First-principles data

amorphous In-Ga-Zn oxide (In:Ga:Zn = 4:1:1), O atom (bonded to 2 In and 1 Ga; 2.85 Å from the defect) at an O vacancy holding one H (charge +1; as H on metal; the missing O was bonded to 1 In and 2 Ga; nearest metals Ga at 1.8 Å, In at 2.3 Å, Ga at 2.7 Å, In at 3.6 Å and In at 3.6 Å) | r²SCAN (remark: not checked against measurements; a learned potential made the glass; without the cell's charged background, about 0.2 eV higher per unit of positive charge; with the core hole its sign may differ) | initial-state O 1s binding-energy shift (relative to its element's mean in the defect-free film): -0.33 eV | initial-state O 1s binding-energy shift (relative to the same atom without the defect): 0.11 eV
gas-phase reaction C2H2 → CHC + H | CCSD(T)//PBE0-D3(BJ) | reaction enthalpy at 298 K: 555.3 kJ/mol